{"formula": "H transfer from EtCp* to the Ru(10-11) surface to form cyclo[C(CHCH3)CHCHCHCH]* and H*", "xc": "optB88-vdW//rev-vdW-DF2", "remark": "not checked against measurements", "reaction energy at infinite separation of the adsorbed species [eV]": -0.56}